Simulation summary

formula; space group; case; theory; remark; result; observed
HfTi2N2; Immm; at 7.5 GPa; PET-OMat-S (machine-learned potential); without LO-TO splitting; highest phonon wavenumber at q = 0 (without LO–TO splitting) 623 cm⁻¹; -
ordered Ba0.75Ca0.25Te; Cmmm; (001)-plane biaxial strain: -1%; r²SCAN0; -; theoretical band gap Eg 3.10 eV; -
GaCd2LiS4; I-42m; +3% biaxial strain in (001), no Poisson relaxation; hybrid DFT (HSE06); -; theoretical band gap Eg 2.88 eV; -
Sr2TlInCl2Br4; Pm; -; DFT (r2SCAN); -; V/N 34.6 Å^3/atom; -
Sc2GeSb2Te7; P-3m1; -; B3PW91; -; theoretical min. direct gap 1.347 eV; -
LaMg2As2; P-3m1; -; PET-OMat-S (machine-learned potential); without LO-TO splitting; highest phonon wavenumber at q = 0 (without LO–TO splitting) 265 cm⁻¹; -
CaO; -; -; PBE0-1/3; -; theoretical band gap Eg 6.88 eV; band gap = 6.9 eV (rocksalt)
W2N; R-3m; at a pressure of 8 GPa; WC; without LO-TO splitting; highest phonon wavenumber at q = 0 (without LO–TO splitting) 655 cm⁻¹; -
SnSi4C; Imm2; at a pressure of 8 GPa; DFT (r2SCAN); -; V/N 17.2 Å^3/atom; -
Ga2CdO4; Imma; -; MACE-MPA-0 (machine-learned potential); -; V/N 11.9 Å^3/atom; -
Co2RuNb; P4/mmm; -; HSE12s; -; "density of states N(E) averaged over approximately EF ± 0.2 eV 0.498 states/eV per atom; mean Fermi speed 5.081 10⁵ m/s; GH 146.0 GPa; modulus of elasticity (Hill average) 371.6 GPa; elastic constant C11 417.5 GPa; elastic constant C12 230.1 GPa"; -
Au2AgSn; P4/mmm; -; DFT-PBEsol; -; incompressibility 116 GPa; -
Ga5N4P; Imm2; -; DFT-PBEsol; -; incompressibility 154 GPa; -
rock-salt AgCl; Fm-3m; -1.6% uniaxial strain along [111]; DFT (r2SCAN); -; "ΔE vs. the undeformed cell 0.273 meV per atom; σ_uniaxial (tensile > 0) -0.251 GPa"; -
ordered Ba2GeSe0.5S3.5; P1; -; DFT (r2SCAN); -; V/N 28.5 Å^3/atom; -
Cs2TeO4; I4/mmm; -; DFT-PBEsol; -; incompressibility 42 GPa; -
AlCoRuNi; Pmmm; -; DFT (r2SCAN); "doubtful; without LO-TO splitting"; highest phonon wavenumber at q = 0 (without LO–TO splitting) 396 cm⁻¹; -
Al3CuNiPdY3; P-6; -; optB86b-vdW; -; V/N 18.9 Å^3/atom; -
CuPtAl2; Pmmm; -; DFT-PBEsol; -; "density of states N(E) averaged over approximately EF ± 0.2 eV 0.281 states/eV per atom; mean Fermi speed 8.066 10⁵ m/s; GH 38.36 GPa; modulus of elasticity (Hill average) 106.5 GPa; Drude plasma energy ħω_p averaged over directions 6.500 eV; directionally averaged resistivity–mean free path product 10.61 10⁻¹⁶ Ω m²"; -
Zn2InTi3; P4/mmm; -; vdW-DF3-opt1; -; density of states N(E) averaged over approximately EF ± 0.2 eV 1.080 states/eV per atom; -
Y2O3; Pbcn; at a pressure of 5 GPa; DFT-PBEsol; -; total (electronic + ionic) dielectric constant 18.3; Y2O3 (Ia-3): static permittivity = 15 (gate dielectric)
TaYAs; I4/mmm; (001)-plane biaxial strain: +1.5%; r²SCAN+SOC; -; "density of states N(E) averaged over approximately EF ± 0.2 eV 0.592 states/eV per atom; ΔE vs. the undeformed cell 7.537 meV per atom; half-trace of the in-plane stress tensor (compression negative) 3.817 GPa"; -
MoLaRa2O6; Fm-3m; (001)-plane biaxial strain: -1%; DFT (r2SCAN); without LO-TO splitting; highest phonon wavenumber at q = 0 (without LO–TO splitting) 769 cm⁻¹; -
In2TeS4; C2/m; (001)-plane biaxial strain: -2.25%; PBEsol+D3(BJ); doubtful: it relaxed to a cell whose proportions differ from the given one's by over 8%; "ΔE vs. the undeformed cell 4.625 meV per atom; half-trace of the in-plane stress tensor (compression negative) -1.381 GPa"; -